Calculated properties

Q: What does r2SCAN give for CaMn2Ge2 in I4/mmm?
A: The energy released on N2 uptake is 1.59 eV per molecule and the first-step N2 uptake by mass is 9.5 %.